Calculated properties

trigonal GeSi5 (space group P3m1, trigonal), ε_biax = -2.25% in the (0001) plane | r2SCAN | out-of-plane strain normal to (0001) 0.921 %
tetragonal BeCl4Li2 (space group I-42m, tetragonal) | HSEsol | V/N 21.3 Å3/atom
Au2Sn (space group I4/mmm) | r2SCAN | electronic DOS in a window of about ±0.2 eV centered on the Fermi energy 0.306 states/eV per atom | free-carrier plasma energy averaged over all directions 7.478 eV | ħω_p,ab 7.993 eV | Drude plasma frequency for light polarized along c 6.321 eV | directionally averaged resistivity–mean free path product 11.33 10⁻¹⁶ Ω m² | ρλ perpendicular to the c-axis 10.13 10⁻¹⁶ Ω m²
Ag2ZnI4 (space group P-42m) | PET-MAD-S 1.6 (machine-learned potential) | elastic stiffness constant C44 10.59 GPa | Voigt-Reuss-Hill Poisson ratio ν_VRH 0.337 | speed of sound (longitudinal, polycrystalline) 2.240 km s⁻¹ | transverse sound velocity vt of the polycrystalline aggregate 1.110 km s⁻¹ | elastic Debye temperature θD 111.9 K